Calculated properties

Q: What does scalar-relativistic r²SCAN give for an isolated neutral He–B atom pair (lowest electronic state found, spin-unrestricted)?
A: The expectation value of the S² operator with the atoms 1.2 Å apart is 0.77, the expectation value of the S² operator with the atoms 1.3 Å apart is 0.77, the expectation value of the S² operator with the atoms 1.4 Å apart is 0.77, the expectation value of the S² operator with the atoms 1.5 Å apart is 0.76, the expectation value of the S² operator with the atoms 1.6 Å apart is 0.76 and the expectation value of the S² operator with the atoms 1.8 Å apart is 0.76.

Q: What does scalar-relativistic r²SCAN give for an isolated pair of neutral Si and Hf atoms (lowest electronic state found, spin-unrestricted)?
A: The expectation value of the S² operator with the atoms 0.25 Å apart is 2.06, the expectation value of the S² operator with the atoms 0.3 Å apart is 2.05, the expectation value of the S² operator with the atoms 0.35 Å apart is 2.03, the expectation value of the S² operator with the atoms 0.4 Å apart is 2.01, the expectation value of the S² operator with the atoms 0.45 Å apart is 2.00 and the expectation value of the S² operator with the atoms 0.5 Å apart is 6.00.

Q: What does scalar-relativistic r²SCAN give for an isolated neutral Al–Ir atom pair (lowest electronic state found, spin-unrestricted)?
A: The expectation value of the S² operator with the atoms 2 Å apart is 2.05.

Task: estimate the scalar-relativistic r²SCAN result for an isolated neutral N–Tl atom pair (lowest electronic state found, spin-unrestricted).
Answer: expectation value of the S² operator with the atoms 1.1 Å apart 0.00, expectation value of the S² operator with the atoms 1.2 Å apart 0.00, expectation value of the S² operator with the atoms 1.3 Å apart 0.00, expectation value of the S² operator with the atoms 1.4 Å apart 0.00, expectation value of the S² operator with the atoms 1.5 Å apart 0.00 and expectation value of the S² operator with the atoms 1.6 Å apart 0.00

Task: estimate the scalar-relativistic r²SCAN result for an isolated neutral Sr–Ag atom pair (lowest electronic state found, spin-unrestricted).
Answer: expectation value of the S² operator with the atoms 0.7 Å apart 3.76, expectation value of the S² operator with the atoms 0.8 Å apart 0.77, expectation value of the S² operator with the atoms 0.9 Å apart 0.77, expectation value of the S² operator with the atoms 1 Å apart 0.76, expectation value of the S² operator with the atoms 1.1 Å apart 0.76 and expectation value of the S² operator with the atoms 1.2 Å apart 0.76

Task: estimate the scalar-relativistic r²SCAN result for an isolated neutral Ne–S atom pair (lowest electronic state found, spin-unrestricted).
Answer: expectation value of the S² operator with the atoms 0.35 Å apart 2.00, expectation value of the S² operator with the atoms 0.4 Å apart 2.00, expectation value of the S² operator with the atoms 0.45 Å apart 2.00, expectation value of the S² operator with the atoms 0.5 Å apart 0.31, expectation value of the S² operator with the atoms 0.6 Å apart 0.00 and expectation value of the S² operator with the atoms 0.7 Å apart 0.00

Task: estimate the scalar-relativistic r²SCAN result for an isolated pair of neutral Ti and Pb atoms (lowest electronic state found, spin-unrestricted).
Answer: expectation value of the S² operator with the atoms 0.7 Å apart 2.02, expectation value of the S² operator with the atoms 0.8 Å apart 2.01, expectation value of the S² operator with the atoms 0.9 Å apart 2.01, expectation value of the S² operator with the atoms 1 Å apart 2.03, expectation value of the S² operator with the atoms 1.1 Å apart 2.01 and expectation value of the S² operator with the atoms 1.2 Å apart 2.07

Q: What does scalar-relativistic r²SCAN give for an isolated neutral Ti–Bi atom pair (lowest electronic state found, spin-unrestricted)?
A: The expectation value of the S² operator with the atoms 0.3 Å apart is 0.75, the expectation value of the S² operator with the atoms 0.35 Å apart is 0.75, the expectation value of the S² operator with the atoms 0.4 Å apart is 0.76, the expectation value of the S² operator with the atoms 0.45 Å apart is 0.76, the expectation value of the S² operator with the atoms 0.5 Å apart is 0.75 and the expectation value of the S² operator with the atoms 0.6 Å apart is 0.76.

Q: What does scalar-relativistic r²SCAN give for an isolated neutral V–Pd atom pair (lowest electronic state found, spin-unrestricted)?
A: The expectation value of the S² operator with the atoms 2 Å apart is 3.91.

Q: What does scalar-relativistic r²SCAN give for an isolated pair of neutral Ti and Re atoms (lowest electronic state found, spin-unrestricted)?
A: The expectation value of the S² operator with the atoms 0.3 Å apart is 3.77, the expectation value of the S² operator with the atoms 0.35 Å apart is 3.76, the expectation value of the S² operator with the atoms 0.4 Å apart is 0.75, the expectation value of the S² operator with the atoms 0.45 Å apart is 0.76, the expectation value of the S² operator with the atoms 0.5 Å apart is 0.75 and the expectation value of the S² operator with the atoms 0.6 Å apart is 0.75.

Q: What does scalar-relativistic r²SCAN give for an isolated neutral Rb–Sn atom pair (lowest electronic state found, spin-unrestricted)?
A: The expectation value of the S² operator with the atoms 0.3 Å apart is 3.79, the expectation value of the S² operator with the atoms 0.35 Å apart is 3.77, the expectation value of the S² operator with the atoms 0.4 Å apart is 3.75, the expectation value of the S² operator with the atoms 0.45 Å apart is 8.76, the expectation value of the S² operator with the atoms 0.5 Å apart is 3.76 and the expectation value of the S² operator with the atoms 0.6 Å apart is 8.75.

Q: What does scalar-relativistic r²SCAN give for an isolated neutral Mn–Ge atom pair (lowest electronic state found, spin-unrestricted)?
A: The expectation value of the S² operator with the atoms 0.6 Å apart is 0.76, the expectation value of the S² operator with the atoms 0.7 Å apart is 0.75, the expectation value of the S² operator with the atoms 0.8 Å apart is 0.75, the expectation value of the S² operator with the atoms 0.9 Å apart is 0.75, the expectation value of the S² operator with the atoms 1 Å apart is 0.75 and the expectation value of the S² operator with the atoms 1.1 Å apart is 0.75.

Q: What does scalar-relativistic r²SCAN give for an isolated neutral B–Ta atom pair (lowest electronic state found, spin-unrestricted)?
A: The expectation value of the S² operator with the atoms 0.45 Å apart is 2.01, the expectation value of the S² operator with the atoms 0.5 Å apart is 2.01, the expectation value of the S² operator with the atoms 0.6 Å apart is 2.01, the expectation value of the S² operator with the atoms 0.7 Å apart is 1.00, the expectation value of the S² operator with the atoms 0.8 Å apart is 1.00 and the expectation value of the S² operator with the atoms 0.9 Å apart is 2.01.

Q: What does scalar-relativistic r²SCAN give for an isolated pair of neutral Br and Te atoms (lowest electronic state found, spin-unrestricted)?
A: The expectation value of the S² operator with the atoms 0.3 Å apart is 3.77, the expectation value of the S² operator with the atoms 0.35 Å apart is 3.76, the expectation value of the S² operator with the atoms 0.4 Å apart is 3.75, the expectation value of the S² operator with the atoms 0.45 Å apart is 3.75, the expectation value of the S² operator with the atoms 0.5 Å apart is 8.76 and the expectation value of the S² operator with the atoms 0.6 Å apart is 8.76.

Task: estimate the scalar-relativistic r²SCAN result for an isolated neutral Cu–Hg atom pair (lowest electronic state found, spin-unrestricted).
Answer: expectation value of the S² operator with the atoms 0.35 Å apart 3.76, expectation value of the S² operator with the atoms 0.4 Å apart 3.75, expectation value of the S² operator with the atoms 0.45 Å apart 0.77, expectation value of the S² operator with the atoms 0.5 Å apart 0.76, expectation value of the S² operator with the atoms 0.6 Å apart 0.76 and expectation value of the S² operator with the atoms 0.7 Å apart 0.76

Task: estimate the scalar-relativistic r²SCAN result for an isolated neutral Ga–Sr atom pair (lowest electronic state found, spin-unrestricted).
Answer: expectation value of the S² operator with the atoms 0.6 Å apart 3.77, expectation value of the S² operator with the atoms 0.7 Å apart 3.77, expectation value of the S² operator with the atoms 0.8 Å apart 3.77, expectation value of the S² operator with the atoms 0.9 Å apart 0.77, expectation value of the S² operator with the atoms 1 Å apart 0.76 and expectation value of the S² operator with the atoms 1.1 Å apart 0.76